Computed values

## cubic W (tungsten) (space group Pm-3n, cubic), Li solute
PBEsol on r2SCAN geometries results
remark: the same calculation in r2SCAN missed its lab check
Q_int (equilibrium, from the most stable site): 3.50 eV